Simulation summary

PBEsol run on Si(001) slab with an additional 1 C, 2 Si and 2 H (config. 690236) finished: energy from the start = -0.82 eV
r²SCAN run on MoS2: monolayer MoS2 with 3 Mo removed, structure 8a8a54 finished: energy from the start = -0.59 eV
PBEsol run on HfO2: monoclinic HfO2 with 1 C and 2 N added, and 2 O removed, structure e86e50 finished: energy from the start = -3.02 eV
PBEsol run on AlN: AlN with 5 N added, in charge state +2, structure 79bd10 finished: energy from the start = -0.22 eV
PBEsol run on SiO2: α-quartz with 1 F, 2 Ge and 2 O added, and 2 Si removed, in charge state −1, structure 1c4a4f finished: energy from the start = -2.59 eV
r²SCAN run on SiC: 4H-SiC with 1 C, 1 N and 1 O added, and 2 Si removed, structure 39e164 finished: energy from the start = -0.27 eV
PBEsol run on BN: monolayer hexagonal BN with 1 O added, and 2 B and 1 N removed, structure 7796fd finished: energy from the start = -1.41 eV
r²SCAN run on Ge: germanium with 1 B and 1 N added, and 3 Ge removed, in charge state −1, structure db0dca finished: energy from the start = 0.11 eV
PBEsol run on GaN: GaN with 1 C and 3 F added, in charge state −1, structure b70565 finished: energy from the start = -2.22 eV
PBEsol run on ZrO2: monoclinic ZrO2 with 1 N, 1 Ti and 1 H added, and 1 Zr removed, in charge state −2, structure f84947 finished: energy from the start = -2.53 eV